compound	system	method	remark	reaction energy (each species adsorbed separately) [eV]
the reaction CH2C(C)CH* → CH2CC* + CH* on Ru(0001)	-	RPBE//rev-vdW-DF2	not checked against measurements	-0.49
reaction acac* → CH3C(CH)O* + CH3CO* on Mo(110)	acac: acetylacetonate	rev-vdW-DF2	not checked against measurements	-0.40